Simulation summary

slab model of the monoclinic HfO2 (-111) surface (P21/c, free-standing, 6 cation layers), Y-doped in the top cation layer, 2 Y on Hf sites and 1 oxygen vacancy per 44 Å², unpassivated by PBEsol on r²SCAN+rVV10 geometries (remark: the same calculation in r2SCAN+rVV10 missed its lab check) → Y seg. energy vs. mid-slab position (favourable when negative) -1.124 eV per Y